With PBEsol + defect scattering theory, we obtain for interstitial C next to a vacancy of Sc in ScSi (Cmcm) (in a hole beside the vacant site) (remark: not checked against measurements; probably only metastable against splitting into two defects) a Δρ0,avg/c in the dilute limit of 63.8 μΩ cm per at.%.